When an ultrathin sheet of MoSe$_2$ (two monolayers in the same orientation, selenium above molybdenum) is calculated with HSE06@PBE, the theoretical band gap is 1.60 eV.
When ordered MgSn$_{0.5}$Ge$_{0.5}$O$_3$ (Cm, No. 8) (1/1 superlattice) is calculated with DFT (LDA) (remark: doubtful: it includes the strain energy of another functional's geometry), the formation energy is -2.14 eV per atom.
When Ti$_4$CN (I$\bar{4}$m2, No. 119) is calculated with DFT-PBEsol, the formation energy is -1.05 eV per atom.
When BiNi (P63/mmc) is measured, the band gap is 0 eV (B8_1, a metal, no gap). We ran optB88-vdW on NiAs-type BiNi (P6$_3$/mmc, No. 194) and found that its theoretical band gap is 0.00 eV.
When CdCuBe$_4$ (F$\bar{4}$3m, No. 216) is calculated with DFT-PBE, the lattice parameter a is 6.322 Å, the D$_{calc}$ is 5.574 g/cm3, the mean nearest-neighbor separation is 2.348 Å and the average nearest-neighbor distance around Cd (CN = 16) is 2.652 Å.
We ran SevenNet-0 (machine-learned potential) on ordered Sc$_{0.5}$Al$_{0.25}$Ga$_{0.25}$N (Cm, No. 8) (1/1 superlattice) and found that its mean atomic volume is 10.4 Å³ per atom.
We ran PET-OMat-S (machine-learned potential) on NiPdGe$_2$ (Pmc2$_1$, No. 26) and found that its formation energy is -0.36 eV per atom.
We ran DFT-PBE on HfZrC2 (P-6m2) and found that its D$_{calc}$ is 9.533 g/cm3, its mean nearest-neighbor separation is 2.333 Å, its lattice parameter a is 3.357 Å, its unit cell dimension c is 5.242 Å and its average nearest-neighbor distance around C (CN = 6) is 2.340 Å.